- La_Si in the W(110)/a-SiO2/W(110) stack with 1.8 excess O per nm², 4-fold O-coordinated site in a-SiO2, 9.5 Å from the electrode's outermost plane at interface 1, 8.8×10¹³ cm⁻²: LAK (remark: one site in one model; a lone defect's would differ; not checked against measurements) formation energy at the electrode's Fermi level (against double hcp La and Si) 0.01 eV